Computed values

formula & space group & case & theory & remark & result & measured \\
\hline
zinc-blende AlAs & F-43m & Be on Al's site, charge -1, no free-carrier scattering, 1e20 defects/cm³ & r²SCAN + T-matrix and Boltzmann transport & this method missed its lab check on dopants that give free carriers; the defect's scattering is probably a little low & κph at T = 200 K 117 W/mK; κph at T = 400 K 56.4 W/mK; κph at T = 600 K 35.6 W/mK & - \\
diamond-cubic Ge & Fd-3m, No. 227 & Au_i, N_defect = 1e20 cm^-3, charge state +1, free-carrier scattering omitted & r²SCAN + T-matrix and Boltzmann transport & this method missed its lab check on dopants that give free carriers; rough, as an atom is too loosely held to be harmonic & κph at T = 200 K 33.3 W/mK; κph at T = 400 K 20.7 W/mK; κph at T = 600 K 15.3 W/mK & - \\
BN & F-43m & Co on B's site, charge -1, 3 unpaired electrons, no free-carrier scattering, 1e20 defects/cm³ & PBEsol (partly with r²SCAN force constants) + T-matrix and Boltzmann transport & the same calculation in r2SCAN missed its lab check on dopants that give free carriers; the defect's scattering is probably a little low; leaves out scattering by the defect's spin or reorientation & κph at T = 200 K 555 W/mK; κph at T = 400 K 313 W/mK; κph at T = 600 K 262 W/mK & - \\
cubic diamond (C) & - & N_C, neutral charge state, 1 unpaired electron, defect concentration 1 × 10²⁰ cm⁻³ & r²SCAN + T-matrix and Boltzmann transport & this method missed its lab check; leaves out scattering by the defect's spin or reorientation & κph at T = 200 K 2320 W/mK; κph at T = 400 K 819 W/mK; κph at T = 600 K 608 W/mK & - \\
hexagonal GaN & - & P_N, isotropic average, with 1e20 neutral defects per cm³ & HSE06 (partly with r²SCAN force constants) + T-matrix and Boltzmann transport & the same calculation in r2SCAN missed its lab check & κph at T = 200 K 257 W/mK; κph at T = 400 K 122 W/mK; κph at T = 600 K 82.1 W/mK & - \\
beta-Si3N4 & - & Ti_Si, isotropic average, with 1e20 neutral defects per cm³ & PBEsol (partly with r²SCAN force constants) + T-matrix and Boltzmann transport & the same calculation in r2SCAN missed its lab check; this method makes the pure crystal's conductivity far too high & κph at T = 200 K 127 W/mK; κph at T = 400 K 68.3 W/mK; κph at T = 600 K 47.3 W/mK & - \\
zinc blende GeSi & - & Al_Ge, ordered cell, defect charge -1, defect density 1e20 cm⁻³, scattering by free carriers not included & r²SCAN + T-matrix and Boltzmann transport & this method missed its lab check on dopants that give free carriers; the real, disordered material conducts heat much less well & κph at T = 200 K 122 W/mK; κph at T = 400 K 67.9 W/mK; κph at T = 600 K 47.6 W/mK & - \\
zinc-blende GaSb & F-43m & In on Ga's site, neutral, 1e20 defects/cm³ & PBEsol (partly with r²SCAN force constants) + T-matrix and Boltzmann transport & the same calculation in r2SCAN missed its lab check; the host's gap nearly or wholly closes in this functional & κph at T = 200 K 31.3 W/mK; κph at T = 400 K 15.8 W/mK; κph at T = 600 K 10.1 W/mK & - \\
MgO & Fm-3m & Hf on Mg's site, charge +2, no free-carrier scattering, 1e20 defects/cm³ & r²SCAN + T-matrix and Boltzmann transport & this method missed its lab check on dopants that give free carriers; the defect's scattering is probably a little low & κph at T = 200 K 48.0 W/mK; κph at T = 400 K 28.2 W/mK; κph at T = 600 K 19.3 W/mK & - \\
wurtzite InN & - & orientationally averaged & HSE06 (partly with r²SCAN force constants) + Boltzmann transport (3- and 4-phonon and isotope scattering) & only informally compared with measurements & κph at T = 200 K 231 W/mK; κph at T = 300 K 132 W/mK; κph at T = 400 K 90.4 W/mK; κph at T = 600 K 53.6 W/mK & thermal conductivity 1.2 W/(cm K) \\
zinc blende InAs & F-43m, No. 216 & Al_In, with 1 × 10²⁰ cm⁻³ of charge-neutral defects & HSE06 (partly with r²SCAN force constants) + T-matrix and Boltzmann transport & the same calculation in r2SCAN missed its lab check & κph at T = 200 K 30.9 W/mK; κph at T = 400 K 15.6 W/mK; κph at T = 600 K 10.0 W/mK & - \\
cubic GaAs & - & Cu_Ga, N_defect = 1e20 cm^-3, charge state -2, free-carrier scattering omitted & r²SCAN + T-matrix and Boltzmann transport & this method missed its lab check on dopants that give free carriers; the defect's scattering is probably a little low; the change in the bonds probably reaches beyond the atoms calculated & κph at T = 200 K 52.5 W/mK; κph at T = 400 K 26.1 W/mK; κph at T = 600 K 17.1 W/mK & - \\